DFT results

According to r²SCAN, the (100) surface of MgLa2 (Cmcm) (5.7 Å film) has a density of states within about 0.2 eV of the Fermi level of 1.358 states/eV per atom.
According to HSE, a Ge₂PtTi₆(101̄0) slab (P6̄2m) (6.2 Å film) has a density of states within about 0.2 eV of the Fermi level of 0.828 states/eV per atom.
At the r2SCAN+SOC level, an AgAuIn(110) slab (I4mm) (15.2 Å film) shows a density of states within about 0.2 eV of the Fermi level of 0.286 states/eV per atom.
At the r2SCAN+D4 level, an AgAu₄Ga₂La(112̄0) slab (R3̄m) (6.7 Å film) shows a density of states within about 0.2 eV of the Fermi level of 0.394 states/eV per atom.